Simulation summary

We ran r2SCAN on the P_Ge–H_i center in diamond-cubic germanium (Fd-3m) (at the measured lattice, charge 0, C3v symmetry, local vibrational mode: the highest of 4, mainly a stretch of Ge-H) (remark: the structure may be metastable in r2SCAN) and found that its harmonic frequency ω is 1764 cm-1, its ω_harm (64-site cell, 1 k-point) is 1760 cm-1 and its harmonic vibrational frequency of the deuterated defect (H → D) is 1254 cm-1.
We ran r2SCAN+rVV10 on the band of the C-H stretch of CH3 bonded to N (the highest in wavenumber of 3 such; one mode per cell) at the reacting site after the step SiMe3(NMe2) → SiMe3* + NMe2* on clean (-111) facet of m-HfO2 (cell area 1.3 nm²) (remark: such values missed their lab check in r2SCAN+rVV10; the product may have lower forms) and found that its harmonic frequency ω is 3163 cm-1, its Morse estimate of the anharmonic vibrational wave number is 3038 cm-1 and its harmonic wavenumber ν̃ of the deuterated analogue (D instead of H) is 2335 cm-1.
When gaseous ZrF2Cl⁻ (singlet, anion of: chlorodifluorozirconium) is calculated with ωB97X-D3(BJ), the mode 1 harmonic frequency (6 modes sorted low to high) is 94 cm-1, the mode 2 harmonic frequency (6 modes sorted low to high) is 96 cm-1, the mode 3 harmonic frequency (6 modes sorted low to high) is 136 cm-1, the mode 4 harmonic frequency (6 modes sorted low to high) is 341 cm-1, the mode 5 harmonic frequency (6 modes sorted low to high) is 581 cm-1 and the mode 6 harmonic frequency (6 modes sorted low to high) is 599 cm-1.
We ran r2SCAN+rVV10 on the band of the symmetric B-H stretch of BH3 bonded to Si (one mode per cell) at the reacting site after the step B2H6(g) → BH3* + BH3(g) (at an adatom and the nearest rest atom (bare Si and bare Si)) on clean Si(111)-2×2 with adatoms (cell area 1.5 nm²) (remark: the product may have lower forms) and found that its harmonic frequency ω is 2378 cm-1, its Morse estimate of the anharmonic vibrational wave number is 2271 cm-1 and its harmonic wavenumber ν̃ of the deuterated analogue (D instead of H) is 1695 cm-1.